Crystal  Symmetry  System  Method  Result  expt.
chloromagnesite (MgCl2)  -  freestanding sheet, 1-layer-thick film  PBE+D3(BJ)  ionisation energy 8.22 eV  -
In3GaTe4  I-42m, tetragonal  Fe-for-Ga substitution, 1 out of 4  SevenNet-l3i5 (machine-learned potential)  substitutional energy 1.03 eV  -
delafossite InCuO2  R-3m  (10-10) surface, 3.9 Å film  MACE-MPA-0 (machine-learned potential)  γ_surf 1.08 J/m²  -
Cu2O(111) surface  Pn-3m, cubic  10.0 Å thick layer  vdW-DF-C09  computed E_g^dir 0.517 eV  bulk Cu2O (Pn-3m): band gap = 2.17 eV (300 K, direct)